According to GGA-PBEsol, the band of the Si-O stretch of OH bonded to Si (mixed with the bend of OH bonded to Si; the lower in wavenumber of 2 such; one mode per cell) at the reacting site before the step O-HfCl2(OH)* + H2O → O-HfCl(OH)2* + HCl (earlier: HfCl4 binds at O-H and loses Cl as HCl, then H2O replaces the grafted group's Cl with OH, releasing HCl) on α-cristobalite SiO2(101) with 4.9 single silanols per nm² (1.6 nm² cell) (remark: not checked against measurements) has an out-of-plane IR intensity per cell of 37 km/mol.